Computed values

Calculations on the gas-phase abstraction by OH from Co(tmeda)Cl2, giving Co(CH3N(CH3)CH2CHN(CH3)CH3)Cl2 and H2O (tmeda: tetramethylethylenediamine) with transition-state theory with Eckart tunneling on ωB97M-V//ωB97X-D3(BJ) (remark: not checked against measurements; spin-contaminated; part of the path wasn't followed, so the barrier may be higher; a far lower saddle may exist) yield a log10 rate constant (cm3 molecule-1 s-1, 100 °C, high-P limit) of -13.9, a log10 rate constant (cm3 molecule-1 s-1, 200 °C, high-P limit) of -13.7, a log10 rate constant (cm3 molecule-1 s-1, 300 °C, high-P limit) of -13.5 and a log10 rate constant (cm3 molecule-1 s-1, 400 °C, high-P limit) of -13.4. With B3LYP-D4/C-PCM with no outer waters, we obtain for aqueous-phase [Pd(NO3)2(H2O)2] (square planar, singlet, ligand bound by 2 O; ligand, in any protonation state: nitrate) a bond distance R(Pd–O) to the ligand of 2.027 Å and a bond length R(Pd–OH₂) of 2.049 Å. With rev-vdW-DF2, we obtain for solid Mn(C10H27Si3)(C9H21Si2) (C10H27Si3 has SMILES C[Si](C)(C)[C-]([Si](C)(C)C)[Si](C)(C)C, C9H21Si2 has SMILES C[Si](C)(C)C=C[CH-][Si](C)(C)C) (molecular crystal in the P-1 structure, primitive cell of 2 formula units) (remark: this method missed its lab check on differences between like compounds) a vibrational zero-point energy of the vapour relative to the solid of -2.6 kJ/mol. With DFT (r2SCAN), we obtain for Ir(111)/Ru(0001) (coherent interface, interfacial solute: P) (1 solute per 0.77 nm², 1:1 surface unit cell match, twist angle 0°, Ru strain 0.5% and 0.5%) (remark: not checked against measurements; an idealized interface, with no sites tried inside the Ru) a solute segregation energy to the lowest-energy site from a substitutional site in bulk Ir (negative if bound) of -0.06 eV. Calculations on the band of the antisymmetric S-O stretch of O bonded to Hf and S (one mode per cell) at the reacting site after the step OH* + MeSO3H → O3SMe* + H2O on HfO2(-111) (monoclinic, hydroxylated, terminal OH 2.3/nm², bridging OH 2.3/nm²) (lateral cell size 1.3 nm²) with r²SCAN+rVV10 (remark: such values missed their lab check in r2SCAN+rVV10; the product may have lower forms) yield a harmonic frequency ω of 1112 cm-1 and a harmonic frequency with H replaced by D of 1113 cm-1. With r²SCAN-D4//ωB97X-D3(BJ), we obtain for the ligand-exchange pathway from WOF4 + SiH2I2 to WOF3I + SiH2FI in the gas phase (remark: not checked against measurements) a ΔH_rxn at 298 K of -15.0 kJ/mol. Calculations on gaseous SiMe3(NHtBu) (name: (tert-butylamino)trimethylsilane) with CCSD(T)//ωB97X-D3(BJ) (remark: not checked against measurements) yield a vertical ionisation energy (VIE) of 8.40 eV and an IE_ad of 7.95 eV. Calculations on the reaction of water with Si(SiH3)3-Cl (a cluster model for silicon previously etched with a halogen) that breaks the Si-Cl bond in aqueous solution (1 extra explicit H2O, pure water with no added etchant, direct, adduct-free) with r²SCAN-D4/SMD//B3LYP-D4 (remark: this method missed its lab check; no saddle was found, so a constrained structure stands in for it) yield an activation free energy with respect to the isolated reactants at 25 °C (Si–Cl scission with Si–O formation and H transfer) of 82.5 kJ/mol. With HSE06 on r²SCAN+rVV10 geometries, we obtain for substoichiometric antipolar Pbca ZrO2 missing 1.56% of its oxygen atoms, with the vacancies uncompensated (pseudomorphic to the polar phase's (001) plane biaxially strained by -2%, adopting its own minimum-energy orientation, Zr32O63 cell) (remark: not checked against measurements) a relative energy with respect to the ferroelectric Pca2_1 film of -32.3 meV per formula unit. Calculations on V_O+NH near the interface of amorphous La2O3 on amorphous SiO2 (z = 0.5 Å into amorphous La2O3, with z = 0 at interface 1) with hybrid DFT (HSE06) (remark: one site in one model; a metastable level; the passivant doesn't stay bonded at the defect; an unsure charge correction; its depth differs with its charge; this method missed its lab check) yield a thermodynamic charge-state transition energy (+3/+2) measured from the valence band top of amorphous La2O3 of 1.80 eV. With rev-vdW-DF2, we obtain for the surface reaction CH3O_ads → HCHO_ads + H_ads on single-crystal Rh(100) (remark: this method missed its lab check) an activation energy from the adsorbed reactant of 0.51 eV. Calculations on wurtzite Zn0.67Mg0.33O:Si with 4.17% cation-site substitution and 4.17% of cation sites vacant for charge compensation (zero stress, one Zn28Mg16Si2O48 special quasirandom structure (SQS)) with DFT (PBEsol) (remark: not checked against measurements) yield a kt² of 13.3 %. With DFT (r2SCAN), we obtain for an O atom (neighbours Ga at 1.93 Å (which has 5 O), Ga at 1.99 Å (5 O), Ga at 2.03 Å (4 O), In at 2.28 Å (5 O); 2.35 Å from the defect) at an O vacancy (charge 0; the missing O was bonded to 1 In and 2 Ga; nearest metals Ga at 1.6 Å, Ga at 1.8 Å, In at 2.5 Å, Ga at 3.0 Å and Zn at 3.2 Å) in a-In–Ga–Zn–O with cation ratio In:Ga:Zn = 1:3:2 (remark: such values missed their lab check; a learned potential made the glass) a ¹⁷O quadrupolar coupling constant C_Q of -2.05 MHz and an electric-field-gradient (EFG) asymmetry η of 0.58. With PBEsol ΔSCF on HSE06 geometries, we obtain for a Si atom (bonded to 3 O at 1.58 to 1.59 Å and 1 F at 1.69 Å; bonded to the added F; 2.6 Å into the amorphous SiO2 from the interface at the Si face (0001) of 4H-SiC) at an O vacancy with added F (charge +1; 0.9 Å into the amorphous SiO2 from the interface at the Si face (0001) of 4H-SiC) in a stack of SiO2 on the basal planes of 4H-SiC (remark: atoms' shifts narrowly missed their lab check; one small model of the interface; the frozen core made Si's shifts 12% too large in test molecules; includes this model's interface dipole) a Si 2p XPS chemical shift from the mean binding energy in the defect-free 4H-SiC interior of 3.85 eV, an initial-state component of the Si 2p binding-energy shift, referenced to the average peak position inside pristine 4H-SiC of 2.41 eV and a Si 2p CLS, final-state part (ref. mean line inside defect-free 4H-SiC) of 1.44 eV. Calculations on the Ta(Al) defect in corundum (alumina) (total magnetic moment 1 μB for q = -3 and 0 μB for q = -4, metastable configuration at q = -3) with DFT (r2SCAN) (remark: one charge is never the lowest (negative U); an unsure charge correction; this method missed its lab check) yield a (-3/-4) transition level above the valence band of 6.33 eV and a (-3/-4) transition level below the conduction band of 0.83 eV. With rev-vdW-DF2, we obtain for atomic nitrogen incorporated interstitially just below the (100)-oriented Mo surface (4 N* per cell, areal density 5.0 nm⁻², weakest-binding one moved to its minimum-energy site in the first 2.15 Å under the surface, other N* staying adsorbed) a ν_min(N) (lowest of 3 modes, fixed host) of 377 cm-1, a N local vibrational mode (LVM) frequency, middle of three, host frozen of 407 cm-1 and a N local vibrational mode (LVM) frequency, highest of three, host frozen of 776 cm-1. Calculations on Si2Cl6 adsorbed on α-cristobalite SiO2(101) with 4.9 F per nm² (adsorbed without dissociation, 0.61/nm²) with RPBE-D3//r²SCAN+rVV10 (remark: not checked against measurements) yield an electronic adsorption energy ΔE_ads, exothermic negative of -0.40 eV. Calculations on the reaction P(SiH3)3(g) → P(SiH3)2* + SiH3* (dissociative adsorption) at the two atoms of one dimer (bare Si and bare Si) on otherwise chlorine-terminated Si(001)-2×1 surface (periodic cell with a 2.36 nm² cross section) with HSE06-D3(BJ)//r²SCAN+rVV10 with a ωB97M-V cluster correction (remark: not checked against measurements) yield an adsorption energy prior to reaction (negative values indicate binding) of -1.51 eV and a reaction energy relative to the separated reactants of -2.37 eV. With optB88-vdW//rev-vdW-DF2, we obtain for the reaction Ru(CH2CHCH2)2(cod)* → Ru(CH2CHCH2)(CH2CCH2)(cod)* + H* on Ru(0001) precovered with 7.5 NH per nm² (1.59 nm² cell, cod: 1,5-cyclooctadiene) (remark: the same calculation in rev-vdW-DF2 missed its lab check on clean surfaces' barriers; the layer has a lower arrangement that the search missed; any barrier to entering the layer is left out) an apparent activation energy relative to the gas-phase reactant of -0.14 eV. With HSE06 + one-dimensional multiphonon theory, we obtain for the v(Zn)–Cu(Zn) pair in B4 zinc oxide (total spin moment of 3 μB in the 0 charge state and 2 μB in the -1 charge state) (remark: a lower electronic state was found; the carrier changes its orbital on the way; from an extrapolated curve; near or past the s-wave limit, so it only shows fast capture; such values missed their lab check badly, and real capture can be far faster) a hole capture cross-section σp at 300 K via direct multiphonon emission, defect charge q = -1 before capture of 7e-13 cm², a hole capture cross-section σp at 150 K via direct multiphonon emission, defect charge q = -1 before capture of 1.3e-12 cm², a hole capture cross-section σp at 450 K via direct multiphonon emission, defect charge q = -1 before capture of 4.6e-13 cm², a direct multiphonon hole capture coefficient at 300 K for the defect in charge state -1 of 6.3e-06 cm³/s and an Ea of the hole-capture cross-section σp(T) around 300 K (initial charge state q = -1) of -0.03 eV. With r²SCAN+rVV10, we obtain for a short-circuited RuO2(101)/AlN(0001)/RuO2(101) capacitor with a wurtzite film and O-terminated electrodes (8 cation planes thick, rutile RuO2 strained to fit the film, single domain, polarized from bottom to top, with one N moved from the film's outermost layer into the electrode at the top interface, one per 50 Å², neutral cell, planes counted from the interface that the polarization points away from) (remark: not checked against measurements; an electrode reconstructed) a band shift due to the defect at cation plane 7, relative to EF of -0.37 eV and a band shift due to the defect at cation plane 8, relative to EF of -0.44 eV. With PBE0-D3(BJ)//ωB97X-D3(BJ), we obtain for the gas-phase dissociation BMe2(OPh) → BMe(OPh) + CH3 (remark: not checked against measurements) a bond dissociation energy at 0 K of 4.31 eV. With ωB97M-V/SMD//B3LYP-D4, we obtain for Si–Si bond cleavage in the SiGe cluster model Si(OH)3-Si(SiH3)(GeH3)2 by F⁻ in aqueous solution (3 additional explicit water molecules, 1 M etchant, associative mechanism) (remark: this method missed its lab check) a ΔG(separated reactants → reactant complex) at 25 °C of 15.3 kJ/mol, a first transition-state free energy referenced to the reactants at infinite separation (silicon–fluorine bond formation, 25 °C) of 36.4 kJ/mol, a relative free energy ΔG of the adduct IM1 at 25 °C (separated reactants taken as zero) of 20.2 kJ/mol, a ΔG(TS2, Si–Si cleavage) vs. separated reactants at 25 °C of 29.7 kJ/mol, a G_rel of intermediate 2 after bond scission and attachment of a new group to the center (25 °C, reference: separated reactants) of -11.2 kJ/mol and a ΔG(TS3, H transfer) vs. separated reactants at 25 °C of 11.5 kJ/mol. With LAK on r²SCAN geometries, we obtain for an O atom (bonded to 2 In and 1 Zn; 2.70 Å from the defect) at an O vacancy holding one H (charge -1; as H on metal; the missing O was bonded to 3 In and 1 Zn; nearest metals In at 1.6 Å, In at 2.0 Å, Zn at 2.3 Å, In at 2.7 Å and In at 3.6 Å) in amorphous indium zinc oxide with an atomic In:Zn ratio of 1:3 (remark: such values missed their lab check; a learned potential made the glass; it may ionize in a larger cell; metals trap two of the electrons, and in HSE06 such forms are almost never as stable as charge +1; the sign means little, as η is near 1) a ¹⁷O quadrupolar coupling constant C_Q of -2.80 MHz. With PBEsol ΔSCF on HSE06 geometries, we obtain for an O atom (bonded to 1 H at 0.96 Å and 1 Si at 1.65 Å with an angle of 115°; bonded to the added H; 1.3 Å into the amorphous SiO2 from the interface) at interstitial H (charge +1; 2.1 Å into the amorphous SiO2 from the interface) in a stack of interface model of orthorhombic Hf0.5Zr0.5O2(100) on a-SiO2 (remark: atoms' shifts narrowly missed their lab check; one small model of the interface; the alloy is an ordered stand-in; includes this model's interface dipole) an O 1s XPS shift relative to the mean line of pristine orthorhombic Hf0.5Zr0.5O2 of 2.03 eV, an initial-state contribution to the O 1s core-level shift, referenced to the mean line in defect-free orthorhombic Hf0.5Zr0.5O2 of 0.43 eV and an O 1s final-state shift relative to the mean line of the defect-free orthorhombic Hf0.5Zr0.5O2 interior of 1.60 eV. With DFT (r2SCAN), we obtain for the B(Mg) defect in rock salt magnesium oxide (charge state +1, C_3v symmetry) an average B–O bond length over 3 bonds to the defect B of 1.408 Å and a total spin magnetic moment of 0 μB. Calculations on the Gd(Ga) defect in beta-gallium oxide (Ga(oct) site, charge state 0, [defect] = 1 × 10²⁰ cm⁻³) with r²SCAN + T-matrix and Boltzmann transport (remark: this method missed its lab check) yield an avg. phonon-defect relaxation rate 1/τ_def (f = 1.5 THz) of 15 ns⁻¹, an avg. phonon-defect relaxation rate 1/τ_def (f = 2 THz) of 140 ns⁻¹, an avg. phonon-defect relaxation rate 1/τ_def (f = 3 THz) of 110 ns⁻¹, an avg. phonon-defect relaxation rate 1/τ_def (f = 4 THz) of 67 ns⁻¹ and an avg. phonon-defect relaxation rate 1/τ_def (f = 6 THz) of 65 ns⁻¹. Calculations on a free-standing (001) film of 6 cation layers cut from tetragonal (P42/nmc) ZrO2 (indexed on a 3.6 × 3.6 × 5.2 Å cell, with 1 × (O replaced by 2 F) on each face per 26 Å² cell) with HSE06 on r²SCAN+rVV10 geometries (remark: not checked against measurements; the film left that phase as it relaxed, and what it became depends on the search; the bare film is only metastable) yield a total-energy change per oxygen atom of the bare film replaced by 2 F, with uptake of HF and release of H2O (exothermic if negative) of -2.689 eV. Calculations on an extra Ag atom in organosilicate glass (SiCOH) with one methyl group to each Si (charge +2, Fermi level at mid-gap, mean over cells' lowest sites) with DFT (r2SCAN) (remark: not checked against measurements; the glass is a bond-switching model) yield an insertion energy relative to bulk Ag of 6.38 eV and a solution energy relative to a free silver atom of 3.51 eV. Calculations on a vacancy of O next to a vacancy of Si in Si2N2O (Cmc21) (in its lowest form at each charge) with DFT (r2SCAN) (remark: not checked against measurements) yield a relaxation volume at charge -2, Fermi level at the top of the valence band of 11.9 Å³, a relaxation volume ΔV_rel of the -2 charge state, Fermi energy at the conduction band edge of -9.4 Å³, a ∂E^f/∂ε_biax, (001) plane, tensile ε > 0, q = -2, EF = VBM of -126 meV/% and a formation energy strain slope, uniaxial tension ∥ [100], q = -2, EF − E_VBM = 0 of 0 meV/%. With ωB97M-V/SMD//B3LYP-D4, we obtain for the aqueous cleavage of the Ti-O bond of Ti(OH)3-OTi(OH)3 (a cluster model of TiO2) by water (4 further explicit waters, in pure water, hydrolysis) (remark: this method missed its lab check; the metal has fewer neighbors than in many solids, so may react far more easily than its film; the metal may hold too few waters; ωB97M-V's barriers on metals are below measured ones; forms with a further bridge, which can be much lower, were left out) an activation free energy at 25 °C (largest rise from the reactants or any earlier minimum) of 40.6 kJ/mol and a log₁₀(k_TST/s⁻¹) per bond (pure H₂O, 25 °C) of 5.7. With HSE06 on r²SCAN+rVV10 geometries, we obtain for Gd-doped polar orthorhombic HfO2 (Pca2₁) with Gd on 6.25% of cation sites and charge-compensating vacancies on 1.56% of O sites (in-plane cell vectors of the polar phase's (111) plane scaled by +3% biaxial strain, own orientation of lowest energy, one special quasi-random Hf30Gd2O63 cell) (remark: not checked against measurements) a relative energy with respect to the ferroelectric Pca2_1 film of 0.0 meV per formula unit.